Computed values

formula & space group & method & remark & result \\
\hline
triclinic CdZn$_{7}$SeTe$_{7}$ & No. 1 & hybrid DFT (HSE06) & - & computed widest gap near the Fermi level 1.845 eV; computed gap between filled and empty levels 1.845 eV \\
monoclinic TaMo$_{3}$Se$_{8}$ & No. 6 & vdW-DF3-opt1 & doubtful: it includes the strain energy of another functional's geometry & formation energy -0.73 eV/atom \\